the gas-phase dissociative ionization e⁻ + dmp → (CH3)2NCH2CH2CH⁺ (rearranged) + H + 2 e⁻ (parent molecule: 3-dimethylaminopropyl radical) was studied in r2SCAN-D4//ωB97X-D3(BJ) (remark: not checked against measurements), where its 0 K thermochemical limit for the reaction equals 8.98 eV.
the gas-phase dissociative electron attachment e⁻ + FeCp(SiH3)(CO)2 → FeCp(CO)2 + SiH3⁻ was studied in B2GP-PLYP-D3(BJ)//ωB97X-D3(BJ) (remark: not checked against measurements; the double hybrid and the other functionals disagree; spin-contaminated), where its 0 K thermochemical limit for the reaction equals 2.19 eV.
the gas-phase ion-pair formation e⁻ + ZnMe(NEt2) → Zn(NEt2)⁺ + CH3⁻ + e⁻ was studied in r2SCAN-D4//ωB97X-D3(BJ) (remark: not checked against measurements), where its 0 K thermochemical limit for the reaction equals 10.16 eV.
the gas-phase dissociative ionization e⁻ + ZnH(NEtMe) → ZnH⁺ + NEtMe + 2 e⁻ was studied in PBE0-D3(BJ)//ωB97X-D3(BJ) (remark: not checked against measurements), where its 0 K thermochemical limit for the reaction equals 10.76 eV.
Within CCSD(T)//ωB97X-D3(BJ), the gas-phase dissociative electron attachment e⁻ + Cu(O2CH) → Cu⁻ + O2CH (remark: not checked against measurements) is found to have a 0 K thermochemical limit for the reaction of 2.62 eV.
the gas-phase dissociative electron attachment e⁻ + SH(NMe2) → SH + NMe2⁻ was studied in PBE0-D3(BJ)//ωB97X-D3(BJ) (remark: not checked against measurements), where its 0 K thermochemical limit for the reaction equals 2.04 eV.
the electron-impact fragmentation of GeOF gas into the cation GeF⁺ and the atomic anion O⁻ was studied in CCSD(T)//ωB97X-D3(BJ) (remark: not checked against measurements), where its 0 K thermochemical limit for the reaction equals 10.14 eV.
Within B2GP-PLYP-D3(BJ)//ωB97X-D3(BJ), the gas-phase dissociative electron attachment e⁻ + TaCl5(NMe3) → TaCl4(NMe3) + Cl⁻ (remark: not checked against measurements) is found to have a 0 K thermochemical limit for the reaction of 0.10 eV.